First-principles data

With r²SCAN, we obtain for intermetallic CoNiPd4 (space group Cmmm) a mean Bader charge (Co) of 0.54 e, a mean Bader charge (Ni) of 0.30 e and a mean Bader charge (Pd) of -0.21 e.
With r²SCAN, we obtain for the radium calcium tantalum oxide Ra3CaTa2O9 (space group P-3m1) a mean Bader charge (Ra) of 1.63 e, a mean Bader charge (Ca) of 1.58 e, a mean Bader charge (Ta) of 2.95 e and a mean Bader charge (O) of -1.37 e.
With r²SCAN, we obtain for intermetallic La3InGa3 (space group C2/m) a mean Bader charge (La) of 1.24 e, a mean Bader charge (In) of -0.51 e and a mean Bader charge (Ga) of -1.07 e.
With r²SCAN, we obtain for intermetallic FeNi2Ir (space group Pmmn) a mean Bader charge (Fe) of 0.68 e, a mean Bader charge (Ni) of 0.04 e and a mean Bader charge (Ir) of -0.75 e.
Calculations on ScYCF2 (space group P3m1) with r²SCAN yield a mean Bader charge (Y) of 2.00 e, a mean Bader charge (Sc) of 1.92 e, a mean Bader charge (C) of -2.22 e and a mean Bader charge (F) of -0.85 e.
Calculations on Sr3Ir8B6 (space group Fmmm) with r²SCAN yield a mean Bader charge (Sr) of 1.39 e, a mean Bader charge (Ir) of -0.55 e and a mean Bader charge (B) of 0.04 e.
Calculations on intermetallic CaYAu5Ga2 (space group P4/mmm) with r²SCAN yield a mean Bader charge (Ca) of 1.43 e, a mean Bader charge (Y) of 1.83 e, a mean Bader charge (Au) of -0.75 e and a mean Bader charge (Ga) of 0.23 e.
With r²SCAN, we obtain for the scandium silicide Sc11Si10 (space group I4/mmm) a mean Bader charge (Sc) of 1.49 e and a mean Bader charge (Si) of -1.64 e.
Calculations on quadruple perovskite Mn4Cu3CaO12 (space group Im-3) with r2SCAN+U yield a mean Bader charge (Ca) of 1.60 e, a mean Bader charge (Cu) of 1.23 e, a mean Bader charge (Mn) of 2.02 e and a mean Bader charge (O) of -1.11 e.
With r²SCAN, we obtain for the lanthanum gold zinc silicide La2Au4ZnSi3 (space group P-4m2) a mean Bader charge (La) of 1.63 e, a mean Bader charge (Au) of -1.13 e, a mean Bader charge (Zn) of 0.34 e and a mean Bader charge (Si) of 0.30 e.
With r2SCAN+rVV10, we obtain for BiSr4SbO (space group Cmcm) a mean Bader charge (Sr) of 1.41 e, a mean Bader charge (Bi) of -2.02 e, a mean Bader charge (Sb) of -2.07 e and a mean Bader charge (O) of -1.55 e.
With r²SCAN, we obtain for intermetallic La2Cu4Zn3Ga (space group P-4m2) a mean Bader charge (La) of 1.51 e, a mean Bader charge (Cu) of -0.53 e, a mean Bader charge (Zn) of -0.21 e and a mean Bader charge (Ga) of -0.27 e.